Simulation summary

| formula | system | method | remark | reactant adsorption energy (negative if bound) [eV] | energy of the separated products relative to the separated reactants for the best site identified [eV] |
|---|---|---|---|---|---|
| low-cristobalite SiO$_2$(101) carrying 4.9 single (Q³) SiOH groups per 100 Å² | reaction O-H* + SiH2(NMe2)2 → O-SiH2(NMe2)* + HNMe2 (first ligand exchange), 1.63 nm² surface cell | HSE06-D3(BJ)//r2SCAN+rVV10 | not checked against measurements | -0.95 | -1.06 |